Calculated properties

compound; space group; system; functional; remark; result
Ba₂Pd₆GeAs; #166; -; PET-OMat-S (machine-learned potential); -; "G_Hill 21.86 GPa; polycrystalline Young's modulus (Hill) 60.13 GPa; elastic tensor component C11 122.7 GPa; elastic tensor component C12 67.17 GPa; elastic tensor component C13 62.01 GPa; elastic tensor component C33 102.2 GPa"
Sc₃AsS₃; #11; -; DFT-PBEsol; -; "G_Hill 42.48 GPa; polycrystalline Young's modulus (Hill) 108.5 GPa; Poisson's ratio (Voigt–Reuss–Hill average) 0.277; aggregate compressional wave velocity VP 6.127 km/s; isotropic aggregate VS 3.403 km/s; elastic Debye temperature θD 417.2 K"
LiBiS; #11; -; rev-vdW-DF2; -; "G_Hill 14.12 GPa; polycrystalline Young's modulus (Hill) 35.46 GPa; Poisson's ratio (Voigt–Reuss–Hill average) 0.256; aggregate compressional wave velocity VP 2.768 km/s; isotropic aggregate VS 1.586 km/s; elastic Debye temperature θD 180.7 K"
Ag₂HgSnSe₂Te₂; #5; -; DFT-r2SCAN; -; "G_Hill 13.00 GPa; polycrystalline Young's modulus (Hill) 35.35 GPa; Poisson's ratio (Voigt–Reuss–Hill average) 0.360; aggregate compressional wave velocity VP 3.055 km/s; isotropic aggregate VS 1.429 km/s; elastic Debye temperature θD 152.6 K"
ScS4; P4/mcc; -; DFT-PBEsol; -; "G_Hill 37.57 GPa; polycrystalline Young's modulus (Hill) 91.06 GPa; elastic tensor component C11 127.8 GPa; elastic tensor component C12 31.97 GPa; elastic tensor component C13 17.45 GPa; elastic tensor component C33 93.43 GPa"
Cs₂SnO₂; #2; -; MACE-MPA-0 (machine-learned potential); -; "G_Hill 7.13 GPa; polycrystalline Young's modulus (Hill) 18.93 GPa; Poisson's ratio (Voigt–Reuss–Hill average) 0.328; aggregate compressional wave velocity VP 2.438 km/s; isotropic aggregate VS 1.235 km/s; elastic Debye temperature θD 133.2 K"
Ba₂Zn₂As₂O; #139; -; MACE-MPA-0 (machine-learned potential); -; "G_Hill 18.81 GPa; polycrystalline Young's modulus (Hill) 47.41 GPa; elastic tensor component C11 66.20 GPa; elastic tensor component C12 52.69 GPa; elastic tensor component C13 13.23 GPa; elastic tensor component C33 38.18 GPa"
BaCaPd₂Si₂; #99; -; MACE-MPA-0 (machine-learned potential); -; "G_Hill 19.42 GPa; polycrystalline Young's modulus (Hill) 48.73 GPa; elastic tensor component C11 97.93 GPa; elastic tensor component C12 7.33 GPa; elastic tensor component C13 25.72 GPa; elastic tensor component C33 28.57 GPa"
Ta₂W₅; #166; -; EAM (force field); -; "G_Hill 126.5 GPa; polycrystalline Young's modulus (Hill) 328.1 GPa; elastic tensor component C11 446.9 GPa; elastic tensor component C12 188.4 GPa; elastic tensor component C13 177.7 GPa; elastic tensor component C33 443.8 GPa"
Pd₆Se; #166; -; PET-OMat-S (machine-learned potential); -; "G_Hill 18.09 GPa; polycrystalline Young's modulus (Hill) 52.17 GPa; elastic tensor component C11 203.5 GPa; elastic tensor component C12 141.9 GPa; elastic tensor component C13 101.7 GPa; elastic tensor component C33 245.5 GPa"
Ga₄AlSb₂As₃; #44; -; PET-MAD-S 1.6 (machine-learned potential); -; "G_Hill 35.85 GPa; polycrystalline Young's modulus (Hill) 89.27 GPa; Poisson's ratio (Voigt–Reuss–Hill average) 0.245; empirically predicted hardness HV 5.413 GPa; aggregate compressional wave velocity VP 4.565 km/s; isotropic aggregate VS 2.652 km/s"
Nb₃W₄Mo; #139; ordered, space group I4/mmm, 50% unlike pairs; PET-OMat-S (machine-learned potential); -; "G_Hill 78.75 GPa; polycrystalline Young's modulus (Hill) 213.0 GPa; maximum zone-centre phonon frequency ω_max of the modelled cell 264.9 1/cm; ΔE relative to the P4/mmm configuration -0.780 meV/atom; Poisson's ratio (Voigt–Reuss–Hill average) 0.352; aggregate compressional wave velocity VP 5.019 km/s"
Y₂Co₅Sb₂; #123; -; DFT-r2SCAN; doubtful; "G_Hill 21.02 GPa; polycrystalline Young's modulus (Hill) 58.17 GPa; elastic tensor component C11 138.4 GPa; elastic tensor component C12 68.30 GPa; elastic tensor component C13 57.82 GPa; elastic tensor component C33 111.5 GPa"
NiVF₆; #148; -; CHGNet 0.3.0 (machine-learned potential); not the ground state; "G_Hill 11.02 GPa; polycrystalline Young's modulus (Hill) 28.14 GPa; elastic tensor component C11 38.31 GPa; elastic tensor component C12 -0.19 GPa; elastic tensor component C13 20.09 GPa; elastic tensor component C33 49.48 GPa"
TiNi₄Au; #216; -; EAM (force field); -; "G_Hill 59.58 GPa; polycrystalline Young's modulus (Hill) 157.8 GPa; elastic tensor component C11 214.2 GPa; elastic tensor component C12 117.8 GPa; elastic tensor component C44 68.62 GPa; Poisson's ratio (Voigt–Reuss–Hill average) 0.325"
Sc₄Pd₃Zn; #123; -; MACE-MPA-0 (machine-learned potential); -; "G_Hill 36.56 GPa; polycrystalline Young's modulus (Hill) 96.32 GPa; elastic tensor component C11 123.7 GPa; elastic tensor component C12 72.44 GPa; elastic tensor component C13 67.80 GPa; elastic tensor component C33 127.7 GPa"